DFT results

ZnO, layered hexagonal, buckling suppressed by constraint, cation-site dopants Li (16.7%) and Ga (16.7%) (fully relaxed, single Zn₃₂Li₈Ga₈O₄₈ SQS) was studied in r2SCAN meta-GGA (remark: not checked against measurements), where its a-axis length equals 3.412 angstrom and its cell length c equals 4.368 angstrom. hafnium-doped InP (F-43m) with a dopant concentration of 6.1×10²⁰ atoms/cm³ (3.12% of the indium replaced) (regular array of uncharged dopant atoms, r2SCAN+rVV10-optimized cell of the undoped host, spin-orbit effects omitted) was studied in LAK on r²SCAN geometries (remark: the same calculation in HSE06 missed its lab check; dopant states pin the Fermi level, so the carrier count is an estimate), where its BM shift (undoped host, RBA, same electron density n) equals 0.218 eV, its optical effective mass for the same electron doping modeled by a rigid Fermi-level shift in the undoped host equals 0.144 m_e and its bare plasma energy for the same number of electrons in the rigid bands of the undoped host equals 0.419 eV. a shorted metal-ferroelectric-metal structure of Pca2_1 Hf₀.₅Zr₀.₅O₂(001) with Mo(110) as top and bottom electrodes (8 cation planes thick, ordered alloy, bcc Mo strained to fit the film, abrupt single-domain model, polarization counted from cubic fluorite, with Hf in place of all the outermost cations at its top interface, polarized away from the top interface) was studied in TASK on r²SCAN+rVV10 geometries (remark: not checked against measurements), where its out-of-plane electric field E_z inside the film (negative if antiparallel to P) equals 0.4 MV/cm. conversion of surface-bound cyclo[CH(O)CH₂CH₂CHCHCH₂CH₂CH] to cyclo[CCH(O)CH₂CH₂CHCHCH₂CH₂] by O adatoms, with OH* as co-product, on Ir(100) was studied in harmonic transition-state theory on r²SCAN+rVV10//rev-vdW-DF2 (remark: the same calculation in rev-vdW-DF2 missed its lab check on barriers), where its log10 of the forward rate coefficient in s⁻¹ per surface site at 200 °C, for unit coverages of the reactants equals 4.4, its log10 of the forward rate coefficient in s⁻¹ per surface site at 300 °C, for unit coverages of the reactants equals 5.9, its log10 of the forward rate coefficient in s⁻¹ per surface site at 400 °C, for unit coverages of the reactants equals 7.0 and its base-10 logarithm of the per-site reverse rate constant in s⁻¹ at 300 °C and unit coverages equals -3.1.